Simulation summary

Compound; Symmetry; Case; Functional; Remark; Result; expt.
BeCdZn2Te4; #8; -; r²SCAN; -; "lattice constant a 14.37 Å; lattice constant b 4.307 Å; lattice constant c 7.497 Å; density 5.541 g/cm³; mean distance to the nearest neighbour 2.576 Å; β of the conventional cell 99.76 °"; -
B4NP2As; #160; -; r²SCAN; doubtful: the gap is so narrow that the bands may be inverted; hole mass (harmonic mean over directions) 0.284 m_e; -
RuRh2; #71; -; MACE-MPA-0 (machine-learned potential); -; formation energy 0.0 eV/atom; -
PtTe5; #10; -; HSEsol; -; bulk modulus 44 GPa; -
Zn2OS; #122; -; MACE-MPA-0+D3(BJ) (machine-learned potential); -; volume 15 Å³/atom; -
Hf4SnC2Se; P-6m2; -; HSE06; -; formation energy -1.1 eV/atom; -
Hg3ZnSe4; I-42m; -; PBEsol; -; volume 27 Å³/atom; -
TiNbSi4; #2; -; AM05; -; density of states within about 0.4 eV of the Fermi level 0.433 states/eV per atom; -
Mg2CdO3; P-3m1; -1.6% biaxial strain in the (10-10) plane; PET-MAD-S 1.6 (machine-learned potential); -; volume 10 Å³/atom; -
BaSrTlTaO6; F-43m; -; HSEsol; doubtful: the cell and its end members may not have kept one structure; energy of mixing from Sr2TlTaO6 and Ba2TlTaO6 in the Fm-3m structure 2.560 meV/atom; -
ZrTiPd; P4/nmm; -1.6% biaxial strain in the (001) plane; r²SCAN; -; "density of states within about 0.2 eV of the Fermi level 0.898 states/eV per atom; energy relative to the unstrained cell 2.960 meV/atom; mean in-plane stress, positive in tension -0.882 GPa"; -
LiTcCl6; #12; -; r2SCAN+rVV10; -; formation energy -1.1 eV/atom; -
MgCuZn2Se4; #121; at the lattice parameters of MgAgZn2Se4; r²SCAN; -; lowest optical phonon at the zone centre (negative if imaginary) 77.12 cm⁻¹; -
Cu3VS2Te2; Cmm2; -; HSE06; -; theoretical band gap 1.3 eV; -
Ca2MgPAs; Cmc21; +1.6% biaxial strain in the (010) plane; r²SCAN; -; static dielectric constant 15; -
BaInGeH; #156; -; r²SCAN; -; hole mass (harmonic mean over directions) 0.120 m_e; -
Sc2AlN3; #71; at a pressure of 2.5 GPa; GW (G₀W₀@HSE06); -; theoretical band gap 1.8 eV; -
Y2CuAl; Fm-3m; -; HSE06; -; theoretical band gap 0.0 eV; -
Pd3MgIn2; P-3m1; -; AM05; -; theoretical band gap 0.0 eV; -
hydrogen; #205; -; GW (G₀W₀@r2SCAN); -; theoretical smallest direct gap 15.96 eV; H2 (solid, P63/mmc): optical gap 10.9 eV (electronic excitation threshold at zero pressure)
In5P4Sb; Cm; +3% uniaxial strain along [100]; PBEsol; -; lowest optical phonon at the zone centre (negative if imaginary) 41.11 cm⁻¹; -
magnesium stannide; #194; at the lattice parameters of Mg2Ga; r²SCAN; -; "resistivity from phonons at 300 K (in the basal plane) 7.443 μΩ cm; resistivity from phonons at 300 K (along c) 8.553 μΩ cm; electron-phonon coupling constant λ 0.448; electrons' mean free path at 300 K 14.19 nm"; -
BaAg3In; #107; -; rev-vdW-DF2; -; formation energy -0.2 eV/atom; -
NaLaSe2; #164; -; PBEsol; without LO-TO splitting; highest zone-center phonon frequency 201 cm-1; -